Calculated properties

With r2SCAN, we obtain for the (10-10) surface of Ca6NiSb2 [P-62m] (14.2 Å film) a mean nearest-neighbor separation of 3.092 Å, a geometric slab thickness excluding atomic radii of 12.69 Å and a smallest interatomic separation of 2.942 Å.
With PBEsol, we obtain for In4 Pt1 Sr1 [Cmcm] an electronic DOS in a window of about ±0.4 eV centered on the Fermi energy of 0.370 states/eV per atom.
With HISS, we obtain for the Al2 As1 In1 P2(100) surface [I-4m2] (8.0 Å thick) (remark: doubtful: it includes the strain energy of another functional's geometry) a specific surface energy of 0.9 J/m².
With SevenNet-0 (machine-learned potential), we obtain for Nb incorporated on the Zr sublattice (Nb_Zr) in Pt3 Ru1 Si4 Zr2 [P-4m2] (1 out of 8) an energy of substitution of 1.6 eV.
With HSE06, we obtain for the (100) surface of NbSiSb [P4/nmm] (5.4 Å film) a work function Φ of 4.4 eV.
With HSE06, we obtain for Bi1 O16 Sb3 V4 [P2] a computed bandgap of 3.2 eV.
With HISS, we obtain for the Pd1 Sb1 Zr1(001) surface [Pnma] (4.0 Å thick) an electronic DOS in a window of about ±0.2 eV centered on the Fermi energy of 0.481 states/eV per atom.
With SCAN, we obtain for Pt2CuIn [P4/mmm] an electronic DOS in a window of about ±0.4 eV centered on the Fermi energy of 0.264 states/eV per atom.
Calculations on a neutral F vacancy (V_F) (12-fold site) in beta2-Na2ThF6 (supercell size: 27 atoms) with HSE06 yield a computed maximum bandgap in the neighbourhood of the Fermi energy of 6.307 eV, a computed occupied-unoccupied gap of 1.843 eV, a total spin moment ms of the cell of 1 μ_B and a largest local magnetic moment (spin contribution) of 0.094 μ_B.
With LDA, we obtain for a (10-10) film of C1 Hf1 Nb1 Sn1 (around 8 Å in thickness) an electronic DOS in a window of about ±0.2 eV centered on the Fermi energy of 0.731 states/eV per atom.
With PBEsol, we obtain for a neutral Mo vacancy (V_Mo) (next to 6 Mo and 6 Pt) in Mo5 Pt4 [I4/mmm] (supercell size: 27 atoms) an electronic DOS in a window of about ±0.4 eV centered on the Fermi energy of 0.874 states/eV per atom.
Calculations on the silver aluminum sulfide(100) surface [Pna21] (16.4 Å thick) with r2SCAN yield an electron affinity (EA) of 4.0 eV.